DFT results

When monoclinic ordered In0.4Ga0.4Al0.2P0.8Sb0.2 (Pm) is calculated with DFT (PBEsol), the ΔEf is -0.24 eV per atom. We ran DFT (PBEsol) on orthorhombic ordered Al2Te0.5S2.5 (Imm2) and found that its ΔEf is -0.95 eV per atom. We ran SevenNet-0 (machine-learned potential) on tetragonal Ce4Cu4O4Te3S (I4mm) and found that its ΔEf is -1.85 eV per atom. When ScSbS3 (C2/m) is calculated with PET-MAD-S 1.6+D3(BJ) (machine-learned potential), the ΔEf is -1.20 eV per atom. When hexagonal W2Fe3Si (P6_3/mmc) is calculated with r2SCAN meta-GGA (remark: doubtful), the ΔEf is -0.15 eV per atom. When monoclinic Ba3Sc2Bi4 (C2/m) is calculated with PET-OMat-S (machine-learned potential), the ΔEf is -0.77 eV per atom. We ran r2SCAN meta-GGA on rhombohedral CoCuSn4 (R-3m) and found that its ΔEf is 0.06 eV per atom. We ran r2SCAN+SOC on orthorhombic TiMoAl2 (Imm2) and found that its ΔEf is -0.30 eV per atom. We ran HSE06 hybrid DFT on orthorhombic MgLa3Pt2AuIn2 (Amm2) (remark: doubtful: it includes the strain energy of another functional's geometry) and found that its ΔEf is -0.99 eV per atom. We ran r2SCAN+rVV10 on hexagonal MoCo5 (P-62m) (remark: doubtful) and found that its ΔEf is 0.15 eV per atom. When monoclinic Zn5In2Te6Se2 (Cm) is calculated with PET-OMAD-S+D3(BJ) (machine-learned potential), the ΔEf is -0.33 eV per atom. We ran TM on tetragonal Ca2MgRh2 (P4/mbm) (remark: doubtful: it includes the strain energy of another functional's geometry) and found that its ΔEf is -0.24 eV per atom. We ran PET-MAD-S 1.6 (machine-learned potential) on HfPdGa2 (Pnma) and found that its ΔEf is -0.63 eV per atom. We ran DFT (PBEsol) on SnPbSi8Ge8C2 (P1) and found that its ΔEf is 0.24 eV per atom. When NiAs-type IrSn is calculated with HSE06 hybrid DFT (remark: doubtful: it includes the strain energy of another functional's geometry), the ΔEf is -0.33 eV per atom. When α-MnMoO4 is calculated with r2SCAN+rVV10 (remark: not the ground state), the ΔEf is -2.16 eV per atom. When MnMoO4 (C2/m) is measured, the formation enthalpy is -284.8 kcal/mol (298 K, solution calorimetry). When monoclinic La5PbSiO12 (C2) is calculated with r2SCAN meta-GGA, the ΔEf is -3.03 eV per atom. We ran HSE06 hybrid DFT on trigonal HfMoCN (P31m) and found that its ΔEf is -0.51 eV per atom. We ran OFR2 on tetragonal CoAl3 (P4_2/mnm) (remark: doubtful: it includes the strain energy of another functional's geometry) and found that its ΔEf is -0.39 eV per atom. When CoAl3 (phase not stated) is measured, the formation enthalpy is -36.4 kcal/mol (298 K). We ran MACE-MPA-0 (machine-learned potential) on monoclinic RhPt2Cu8 (C2/m) and found that its ΔEf is -0.06 eV per atom. We ran r2SCAN+SOC on trigonal Zr6CN2 (P-31m) (remark: doubtful: it includes the strain energy of another functional's geometry) and found that its ΔEf is -1.15 eV per atom. We ran HSE06+D3(BJ) on monoclinic ordered In0.5Al0.5Se0.75Te0.25 (Pm) and found that its ΔEf is -0.62 eV per atom. We ran SOGGA11 on PtNi2Te3SeS2 (P1) (remark: doubtful: it includes the strain energy of another functional's geometry) and found that its ΔEf is -0.23 eV per atom. When rhombohedral Ti2VMo2 (R-3m) is calculated with DFT (PBEsol), the ΔEf is -0.08 eV per atom.